DD-PBE0 on HSE06 geometries predicts that a Cu atom occupying a Ti lattice site in rutile TiO2 (No. 136) (charge -1, spin 1, about D2h symmetry, nucleus: Ti with 6 O at 1.92 to 2.04 Å, 3.52 Å from the atom with the most spin, mean of 4 alike) (remark: not checked against measurements) has a quadrupole coupling eQVzz/h of ⁴⁷Ti of -15.0 MHz. DD-PBE0 on HSE06 geometries predicts that Ti on Hf's site in monoclinic HfO2 (P21/c) (charge -2, spin 1, about C1 symmetry, nucleus: Ti with 7 O at 2.14 to 2.34 Å, part of the defect and with the most spin) (remark: not checked against measurements) has a quadrupole coupling eQVzz/h of ⁴⁷Ti of -20.5 MHz. r²SCAN on HSE06 geometries gives a vacancy on the N sublattice next to a Ti atom occupying a Si lattice site in beta-Si3N4 (charge -2, spin 1/2, on the N site with 3 Si at a mean 1.74 Å, about Cs symmetry, nucleus: Ti with 3 N at 2.00 to 2.02 Å, part of the defect and with the most spin) (remark: not checked against measurements) a quadrupole coupling eQVzz/h of ⁴⁷Ti of 46.7 MHz.